{"compound": "cubic Ti6Rh7Al16 intermetallic", "space_group": "Fm-3m", "system": "neutral Al vacancy (V_Al) (9-fold site), 29 atoms/cell", "method": "HSE03", "density of states N(E) averaged over approximately EF ± 0.4 eV [states/eV per atom]": 0.469}
{"compound": "AgCu2Ga2", "space_group": "P4/mbm", "method": "vdW-DF-cx", "density of states N(E) averaged over approximately EF ± 0.4 eV [states/eV per atom]": 0.208}
{"compound": "orthorhombic Ti2Ru3RhAl2 intermetallic", "space_group": "Pmm2", "method": "rVV10", "density of states N(E) averaged over approximately EF ± 0.4 eV [states/eV per atom]": 0.372}
{"compound": "hexagonal ScNi2Si (scandium nickel silicide)", "space_group": "P63/mmc", "system": "neutral Ni-on-Si antisite (Ni_Si), 32 atoms/cell", "method": "GGA-PBEsol", "density of states N(E) averaged over approximately EF ± 0.4 eV [states/eV per atom]": 0.595}
{"compound": "tetragonal Ba3Mg4La intermetallic", "space_group": "P4/mmm", "system": "La-site Y (Y_La), 1 out of 4", "method": "r²SCAN", "density of states N(E) averaged over approximately EF ± 0.4 eV [states/eV per atom]": 0.946}
{"compound": "monoclinic Sn3ZrTe7S", "space_group": "Pm", "method": "rev-vdW-DF2", "density of states N(E) averaged over approximately EF ± 0.4 eV [states/eV per atom]": 0.575}
{"compound": "orthorhombic Sr5BiAs2 (strontium bismuth arsenide)", "space_group": "Fmmm", "system": "As-site Si (Si_As), 1 out of 8", "method": "HSE06", "density of states N(E) averaged over approximately EF ± 0.4 eV [states/eV per atom]": 0.267}
{"compound": "GaMo2C MAX phase", "system": "Mo-site Hf (Hf_Mo), 1 out of 16", "method": "r2SCAN+SOC", "density of states N(E) averaged over approximately EF ± 0.4 eV [states/eV per atom]": 0.556}
{"compound": "hexagonal BaMg6Zn4 intermetallic", "space_group": "P-6m2", "system": "neutral Zn vacancy (V_Zn) (8-fold site), 33 atoms/cell", "method": "r²SCAN", "density of states N(E) averaged over approximately EF ± 0.4 eV [states/eV per atom]": 0.410}
{"compound": "monoclinic CaMgCu intermetallic", "space_group": "P21/c", "method": "r2SCAN-L", "density of states N(E) averaged over approximately EF ± 0.4 eV [states/eV per atom]": 0.566}
{"compound": "Zr4GaC2", "space_group": "Cmcm", "system": "neutral Zr-on-Ga antisite, 42-atom cell", "method": "HSE06", "density of states N(E) averaged over approximately EF ± 0.4 eV [states/eV per atom]": 0.363}
{"compound": "orthorhombic Ti5Ta2Pd intermetallic", "space_group": "Fmm2", "method": "GGA-PBEsol", "density of states N(E) averaged over approximately EF ± 0.4 eV [states/eV per atom]": 1.372}
{"compound": "orthorhombic Hf2ZrN (hafnium zirconium nitride)", "space_group": "Cmmm", "system": "N-site O (O_N), 1 out of 9", "method": "r²SCAN", "density of states N(E) averaged over approximately EF ± 0.4 eV [states/eV per atom]": 0.473}
{"compound": "rhombohedral Ca4In3 intermetallic", "space_group": "R-3", "method": "GGA-PBEsol", "density of states N(E) averaged over approximately EF ± 0.4 eV [states/eV per atom]": 0.540, "modulus of rigidity (Hill average) [GPa]": 21.00, "modulus of elasticity (Hill average) [GPa]": 52.53, "C11 [GPa]": 70.20, "C12 [GPa]": 21.70, "C13 [GPa]": 13.98}
{"compound": "Ir3Te8", "space_group": "R-3", "method": "GGA-PBEsol", "density of states N(E) averaged over approximately EF ± 0.4 eV [states/eV per atom]": 0.325}
{"compound": "Mo4Cr3", "space_group": "Cmmm", "method": "vdW-DF-cx", "density of states N(E) averaged over approximately EF ± 0.4 eV [states/eV per atom]": 1.001}
{"compound": "cubic Zr3InB (zirconium indium boride)", "space_group": "Pm-3m", "system": "neutral B vacancy (V_B), 35 atoms/cell", "method": "r2SCAN+SOC", "density of states N(E) averaged over approximately EF ± 0.4 eV [states/eV per atom]": 0.665}
{"compound": "tetragonal NbPt5Pd2 intermetallic", "space_group": "I4/mmm", "method": "r²SCAN", "density of states N(E) averaged over approximately EF ± 0.4 eV [states/eV per atom]": 0.819}
{"compound": "orthorhombic Pd14CuBi intermetallic", "space_group": "Amm2", "system": "neutral Cu-on-Pd antisite (Cu_Pd) (site 1 of 7), 32 atoms/cell", "method": "r²SCAN", "density of states N(E) averaged over approximately EF ± 0.4 eV [states/eV per atom]": 1.229}
{"compound": "orthorhombic Al3Au2IrZrHf2", "space_group": "Amm2", "method": "optB86b-vdW", "density of states N(E) averaged over approximately EF ± 0.4 eV [states/eV per atom]": 0.564}
{"compound": "orthorhombic AlIn5As2Sb4", "space_group": "Pmm2", "system": "neutral In-on-Sb antisite (In_Sb) (site 4 of 4), 24 atoms/cell", "method": "GGA-PBEsol", "density of states N(E) averaged over approximately EF ± 0.4 eV [states/eV per atom]": 0.416}
{"compound": "trigonal ZrHf4Se6Te4", "space_group": "P3m1", "system": "Te-site Sb (Sb_Te) (site 2 of 4), 1 out of 12", "method": "r²SCAN", "density of states N(E) averaged over approximately EF ± 0.4 eV [states/eV per atom]": 0.188}
{"compound": "orthorhombic Ga4NAs3", "space_group": "Amm2", "system": "Ga-site Zn (Zn_Ga) (next to 2 N), 1 out of 16", "method": "HSE06", "density of states N(E) averaged over approximately EF ± 0.4 eV [states/eV per atom]": 0.141}
{"compound": "tetragonal LaMnGe (lanthanum manganese germanide)", "space_group": "P4/nmm", "system": "Ge-site Sn (Sn_Ge), 1 out of 8", "method": "r2SCAN+rVV10", "density of states N(E) averaged over approximately EF ± 0.4 eV [states/eV per atom]": 0.589, "near-EF spin polarization [%]": -44.95, "net spin magnetization integrated over the cell [μB]": 30.78, "max. atomic spin moment ms [μB]": 4.053}